First-principles data

clean amorphous HfO$_2$ surface, surface Hf atom (bonded to 5 O, and to O of the adsorbate; 1.7 Å below the adsorbate-free surface's top heavy atom) beside reacted acetic acid (split into C2H3O2 (on Hf) and H (on O)), surface coverage 0.84 nm⁻² by PBEsol ΔSCF on r²SCAN+rVV10 geometries (remark: its lab check passed, but had no case like this; one small patch, and a learned potential made the glass; other products may be lower; less sure for a transition metal in a compound) → core-level Hf 4f7/2 binding-energy shift (relative to the substrate's own line) 0.23 eV